reaction Cu(hfac)* → Cu* + hfac* on Al/Cu-terminated θ-CuAl2(101), hfac: hexafluoroacetylacetonate
functional: rev-vdW-DF2
remark: this method puts whole depositions too far uphill; the surface itself rearranges
energy of reaction with all species adsorbed separately: -0.09 eV